## Cs2 Cu2 Sn1 Te4 in C222
DFT-PBEsol results
theoretical band gap: 0.00 eV